{"compound": "W3Ga2Si4", "space_group": "I4/mmm", "method": "r²SCAN+rVV10", "compression modulus [GPa]": 212}
{"compound": "Zn16GaZr18N36", "space_group": "P3m1", "method": "r2SCAN", "compression modulus [GPa]": 184}